We ran r²SCAN on hexagonal ZrGa₃ (space group No. 194) and found that its mass per unit volume is 7.32 g/cc, its ΔE vs. competing phases is 134 meV per atom, its E_coh per atom is 3.94 eV atom⁻¹ and its N(E_F) is 0.44 per eV per atom.

When cubic LiAlSiI₈ (space group No. 198) is calculated with HSE, the calculated bandgap energy is 3.61 eV.

We ran r²SCAN on Tl2RuF6 (space group C2/m) and found that its magnetic moment per atom is 0.00 μB/atom.

When trigonal (SeCl₃)(SO₃Cl) (space group No. 143) is calculated with r²SCAN+D4, the mass per unit volume is 2.12 g/cc and the ΔE vs. competing phases is 42 meV per atom.

We ran r²SCAN+rVV10 on LiBa3N (space group P63/mmc) and found that its formation energy from the elements is -0.40 eV atom⁻¹.

When orthorhombic LaY₂O₃Br₃ (space group No. 59) is calculated with r²SCAN, the formation energy from the elements is -3.24 eV atom⁻¹.

When orthorhombic Lu₃(PO₄)F₆ (space group No. 21) is calculated with r²SCAN+rVV10, the V/N is 12.7 Å^3/atom.

When tetragonal KOCN (space group No. 99) is calculated with DD-r²SCANH, the lowest direct band-to-band transition energy minus band gap in DD-r2SCANH is 0.14 eV.

When Hg9O8F2 (space group P-1) (no spin) is calculated with r²SCAN+D4, the mass per unit volume is 10.03 g/cc.

We ran HSEsol on B2 TlCl and found that its calculated minimum direct band gap is 2.58 eV, its mass per unit volume is 7.35 g/cc and its ΔE vs. competing phases is 9 meV per atom. Experiment gives it a smallest direct gap of 3.41 eV (CsCl structure, 4.2 K, X6+ to X6-) and a density of 7.02 g/cm³.

We ran r²SCAN+rVV10 on BaGdCuSe3 (space group Cmcm) and found that its modulus of rigidity is 27 GPa and its Young's modulus of elasticity is 70 GPa.

When triclinic CsAlTi₂O₆ (space group No. 2) is calculated with r²SCAN+rVV10, the V/N is 13.8 Å^3/atom.

We ran r²SCAN on orthorhombic CeTl (space group No. 63) and found that its magnetic moment per atom is 0.00 μB/atom.

We ran r²SCAN+rVV10 on tetragonal V₄Se₉Br₄ (space group No. 129) and found that its magnetic moment per atom is 0.00 μB/atom.

We ran r²SCAN on cubic NbOsSb (space group No. 216) and found that its mass per unit volume is 11.28 g/cc, its ΔE vs. competing phases is -140 meV per atom and its E_coh per atom is 6.09 eV atom⁻¹.

We ran PBEsol+U+V (U and V by linear response) on NaCoVSiO6 (space group C2) (element: Co) and found that its highest PBEsol+U+V on-site magnetic moment is 2.62 Bohr magnetons.